crystal	space group	case	theory	ionization energy [eV]
BiSb<sub>3</sub>Te<sub>6</sub>	Pm	sheet, 1 monolayer	PBE+D3(BJ)	5.01